With optB88-vdW//rev-vdW-DF2, we obtain for Ir(CH2CHCH2) adsorbed on the Ir (100) facet (remark: the same calculation in rev-vdW-DF2 missed its lab check) a reaction energy of formation from solid iridium, gaseous CH4 and gaseous H2 of 2.05 eV.

With DFT-r2SCAN, we obtain for an O atom (bonded to 3 Ga at 1.85 to 1.95 Å) (the highest in coupling of 3 such) in Ga2O3 in the amorphous phase (defect-free quenched configuration #6) (remark: such values missed their lab check; a learned potential made the glass) a ¹⁷O quadrupolar coupling constant C_Q of 6.40 MHz and an EFG tensor asymmetry of 0.57.